HISS gives a sheet of Mo2SeTe3 (Cm) (3 layers) an effective mass of electrons of 0.59 m_0. TM gives a (110) slab of HfPd2Au (P4/mmm, tetragonal) (4.8-Å-thick slab) (remark: doubtful) an electronic DOS in a window of about ±0.2 eV centered on the Fermi energy of 0.471 states/eV per atom. HSE gives ZrNiSi (I4/mmm, tetragonal) an electronic DOS in a window of about ±0.2 eV centered on the Fermi energy of 0.436 states/eV per atom. r²SCAN gives IrPt6Ag (P4/mmm) a cell volume per atom of 15.3 Å^3/atom. DFT-LDA gives Cl substituting for Se (Cl_Se) in Cd4AsSe2I (I-42m, tetragonal) (substitution level 1/8) a calculated maximum bandgap in the neighbourhood of the Fermi energy of 0.251 eV and a calculated E_LUMO − E_HOMO of 0.000 eV. GGA-PBEsol predicts that NiAu2Sn4 (C2/m) has a lowest ω_opt(Γ) (< 0 if imaginary) of 43.17 cm⁻¹. r2SCAN+SOC gives Pb substituting for Al (Pb_Al) in triiron aluminide (Fm-3m, cubic) (25% Pb-doped) an electronic DOS in a window of about ±0.4 eV centered on the Fermi energy of 0.730 states/eV per atom, a total spin magnetic moment of the cell of 30.47 μ_B, a maximum site-projected spin moment of 2.720 μ_B and a maximum on-site orbital magnetic moment (absolute value) of 0.074 μ_B. r2SCAN+D3(BJ)+SOC predicts that W substituting for Zr (W_Zr) (site 1 of 2) in ordered Hf0.25Zr0.5Ti0.25N (P4mm, tetragonal) (substitution level 1/8) (remark: doubtful: it includes the strain energy of another functional's geometry) has an energy of substitution of 3.90 eV.